DFT (LDA) predicts that a (001)-oriented intermetallic Au$_6$Ag$_5$Cu surface in Immm (12.1 Å film) (remark: doubtful: it includes the strain energy of another functional's geometry) has a surface energy of 1.5 J/m2.

vdW-DF-cx gives the (001) surface of VW2 in I4/mmm (18.5 Å film) (remark: doubtful: it includes the strain energy of another functional's geometry) a surface energy of 4.7 J/m2.